DFT results

Formula; System; Method; Remark; Shortest bond from adsorbate Zn to surface Ti [Å]
ZnMe2 adsorbed on bare C54-TiSi2(001); intact molecule, surface coverage 0.64 nm^-2; rev-vdW-DF2; "the thin slab distorts; the surface is metastable, as it has a lower form"; 2.80